DFT results

HSE06 predicts that substitutional molybdenum on the gallium site in ordered Ga0.25Al0.75P (space group No. 215) (ordered alloy) has an emission FWHM at 300 K for hole capture in charge state 0 of 0.27 eV.
rev-vdW-DF2//r2SCAN+rVV10 predicts that the removal of one surface atom as Ni(g) on nitrogen-modified NiSi(010) (initially bare, 3.5 adsorbed N/nm², Pnma indexing with b as the smallest lattice constant) (1.13 nm² supercell) (remark: not checked against measurements; a rebuilt layer, which a real surface needn't reach; an upper bound; the starting surface has a lower form) has an energy of removal at the most favourable site found, using surface ligands where any are needed of 6.24 eV.